## dimagnesium silicate (space group Fd-3m, #227)
PBE0 results
computed E_g^dir: 7.398 eV
measured: Mg2SiO4 (forsterite, Pnma): band gap 8.4 eV (single crystal)

## PbAl₂HfO₆ (space group I-42m, #121), at 10 GPa
PET-OMat-S (machine-learned potential) results
volume per atom: 10 Å3/atom

## ordered YSc₀.₅Al₀.₅N₂ (space group P2/m, #10)
RPBE results
bulk elastic modulus: 165 GPa

## L12 TiZn₃ (space group Pm-3m, #221), [110] axis strained by +2%, remaining dimensions unchanged
WC results
density of states N(E) averaged over approximately E_F ± 0.2 eV: 0.791 states/eV per atom
Fermi velocity averaged over the Fermi surface: 3.489 10⁵ m/s

## Mg2SiSe6S, sheet, -0.75% biaxial strain in its plane
PW91 results
remark: doubtful: the cells may differ in a second way, such as a distortion that only some of them made, so their differences needn't come from the stated change
conduction band minimum below the vacuum level: 5.1 eV

## KBiHf2O6 (space group Amm2), +1.5% biaxial strain in the (100) plane
PBEsol results
volume per atom: 14 Å3/atom

## ordered In₀.₅Al₁.₅O₃ (space group R3, #146), keeping the GaAl₃O₆ lattice
PBE results
average nearest-neighbor distance ⟨d_NN⟩: 1.869 Å
average In-site bond length (6 nearest neighbors): 2.154 Å

## GaB₃N₃As (space group Pmm2, #25)
PBE+D3(BJ) results
computed E_g^dir: 0.892 eV

## CaF2-type cobalt disilicide
PBEsol results
cell parameter a: 5.313 Å
volumetric mass density: 5.098 g/cm^3
average nearest-neighbor distance ⟨d_NN⟩: 2.301 Å
shortest Si–neighbor distance in the first coordination shell: 2.301 Å
longest center-to-vertex distance in the Si coordination polyhedron: 2.301 Å
measured: a = 5.376 Å (fluorite type), density 5 g/cm³ (cubic)

## stannic selenide, free-standing 2D crystal
SCAN results
conduction band minimum below the vacuum level: 5.2 eV

## 33R-SiC (space group R3m), +3% uniaxial strain along [11-20], other dimensions held
r2SCAN results
average nearest-neighbor distance ⟨d_NN⟩: 1.894 Å
shortest C–neighbor distance in the first coordination shell: 1.893 Å
longest center-to-vertex distance in the C coordination polyhedron: 1.916 Å

## AuCuO4F2, sheet
PBE results
remark: doubtful
hole effective mass (harmonic mean over directions): 2.538 m0

## Mg₃SSe₂ (space group P3m1, #156)
HSE06@PBE results
computed band-gap energy: 3.6 eV

## C14 Laves phase TiFe₂, biaxially strained by -1.5% in the (0001) plane
SevenNet-l3i5 (machine-learned potential) results
strain energy: 0.741 meV/atom
average in-plane stress (tensile positive): -0.826 GPa

## InAlNSb (space group Pm, #6), biaxially strained by -0.8% in the (001) plane
PBE+D3(BJ) results
volume per atom: 20 Å3/atom

## Rb₂HCl (space group P4/mbm, #127)
PBE results
volumetric mass density: 2.892 g/cm^3
average nearest-neighbor distance ⟨d_NN⟩: 3.063 Å
cell parameter a: 7.823 Å
c: 3.892 Å
average Rb-site bond length (2 nearest neighbors): 2.942 Å

## CsTlClBr (space group P4mm, #99)
LDA results
ΔE_f: -1.6 eV atom⁻¹

## CoCuGeSi (space group Pmc2₁, #26), [010] axis strained by +2.4%, remaining dimensions unchanged
PBEsol results
average nearest-neighbor distance ⟨d_NN⟩: 2.319 Å
shortest Ge–neighbor distance in the first coordination shell: 2.346 Å
longest center-to-vertex distance in the Ge coordination polyhedron: 2.738 Å

## CaHfTa₂O₈ (space group P2, #3)
PET-OMAD-S (machine-learned potential) results
volume per atom: 12 Å3/atom

## KCdCl3 (space group Pm-3m)
PET-OMAD-S (machine-learned potential) results
lowest zone-centre optic mode frequency (negative when imaginary): -29.26 cm-1

## ordered In₀.₂₅Ga₀.₃₇₅Al₀.₃₇₅N (space group Pm, #6), biaxially strained by -2% in the (001) plane
PBEsol results
hole effective mass (harmonic mean over directions): 0.594 m0
strain energy: 11.56 meV/atom
average in-plane stress (tensile positive): -7.800 GPa

## In₃PAs₂ (space group P3m1, #156), +2% uniaxial strain parallel to [0001]
GFN1-xTB (tight binding) results
lowest zone-centre optic mode frequency (negative when imaginary): 22.10 cm-1

## NbW₃S₃Se₅ (space group Pm, #6), biaxially strained by +3.6% in the (001) plane
PBE+D3(BJ) results
volume per atom: 20 Å3/atom

## NbTi (space group Pm-3m, #221)
PBEsol results
density of states N(E) averaged over approximately E_F ± 0.2 eV: 1.909 states/eV per atom
Fermi velocity averaged over the Fermi surface: 3.987 10⁵ m/s

## TaO2Br (space group P4/mmm)
r2SCAN results
volume per atom: 20 Å3/atom

## NbCrN₂ (space group P3m1, #156)
PET-OMat-S (machine-learned potential) results
volume per atom: 12 Å3/atom

## CdSnSbBi (space group Pmm2), -3% biaxial strain in the (100) plane, other dimensions held
rev-vdW-DF2 results
computed band-gap energy: 0.0 eV

## AuSbAsBr (space group P3m1), at 2 GPa
PBE results
density of states N(E) averaged over approximately E_F ± 0.4 eV: 0.445 states/eV per atom

## ordered AlTa₀.₅Nb₀.₅N₂O (space group P1, #1), biaxially strained by +1% in the (001) plane
PBE results
remark: doubtful
hole effective mass (harmonic mean over directions): 2.342 m0

## CuPt-type GaAs₀.₅Sb₀.₅, Pm ordering, 50% unlike pairs
r2SCAN results
remark: doubtful: it includes the strain energy of another functional's geometry
relative energy E_rel (reference: R3m ordering): -0.002 meV/atom

## CaFeOS (space group Cmc2₁, #36), -1.5% biaxial (001) strain at constant perpendicular cell length
CHGNet 0.3.0 (machine-learned potential) results
remark: doubtful: it relaxed to a cell whose proportions differ from the given one's by over 8%
strain energy: 2.550 meV/atom
average in-plane stress (tensile positive): -1.484 GPa

## magnesium metagermanate ilmenite, keeping the MgTiO₃ lattice
PET-OMat-S (machine-learned potential) results
G_H: 78.16 GPa
Hill Young's modulus E_H: 195.9 GPa
C11: 285.4 GPa
C12: 98.41 GPa
C13: 52.96 GPa
C33: 227.9 GPa